First-principles data

cubic Pd₂AgSn (Fm-3m, cubic), (110) surface, thickness t = 4.5 Å by LDA (remark: doubtful: it includes the strain energy of another functional's geometry) => surface energy 1.25 J/m²